formula, system, theory, remark, result
surface reaction Al(C₂H₅)₃* + CuI* → Al(C₂H₅)₃I* + Cu* on an Al/Cu-terminated θ-CuAl₂(101) slab, -, RPBE//rev-vdW-DF2, this method puts whole depositions too far uphill, "energy change of the surface reaction, each species adsorbed on its own 0.06 eV"
cyclo[C(CH₂CH₃)CH₂CH₂CH₂CH₂]* -> cyclo[C(CH₂CH₃)CH₂CH₂CH₂CH]* + H* on Al-terminated Ni₂Al₃(101̄1), -, r2SCAN+rVV10//rev-vdW-DF2, not checked against measurements, "energy change of the surface reaction, each species adsorbed on its own -0.34 eV"
(101)-oriented α-cristobalite SiO₂ with 4.9 single surface silanol groups per square nanometer, "etch step (*O)2(*S)SiF + HF(g) + NH3(g) → (*O)2SiF2 + *SH + NH3(g) (HF breaking the Si-S back bond, with NH3 as the proton's relay; S in place of one of the site's O neighbours), 1.63 nm² cell", r2SCAN+rVV10, not checked against measurements, "energy of the separated products relative to the separated reactants -0.17 eV; ΔE_rxn (separated reactants → separated products, best site found) -0.22 eV; ΔE_rxn from isolated reactants to adsorbed products (before desorption) -0.94 eV; E_des of the gaseous product 0.77 eV"
clean IrO₂(110), "etch step *OH + *OH → *O + H2O(g) (H2O forming from OH and a neighbouring OH; once the site has reacted with 2 HCl), 1.20 nm² cell", RPBE//r2SCAN+rVV10, not checked against measurements; a structure isn't fully relaxed; its electronic state is in doubt; the initial surface may have a lower form, E_rxn to the isolated products 2.58 eV
splitting of surface-bound PH into adsorbed hydrogen and phosphorus atoms on Rh(100), -, rev-vdW-DF2, not checked against measurements, "energy change of the surface reaction, each species adsorbed on its own -0.41 eV"
reaction CO* → C* + O* on Al-terminated D023-ZrAl3(110), -, RPBE//rev-vdW-DF2, not checked against measurements, "energy change of the surface reaction, each species adsorbed on its own -1.10 eV"
the reaction CH3OH* → CH2OH* + H* on Ru(10-15) precovered with 1.2 chd per nm², "1.69 nm² cell, chd: 1,3-cyclohexadiene", r2SCAN+rVV10//rev-vdW-DF2, not checked against measurements, "energy change of the surface reaction, each species adsorbed on its own -0.36 eV"
elementary step CHCHCHCHC* → CHCHC* + C₂H₂* over silicon-terminated ZrSi₂(021) indexed with c < a < b, -, RPBE//rev-vdW-DF2, not checked against measurements, "energy change of the surface reaction, each species adsorbed on its own -0.32 eV"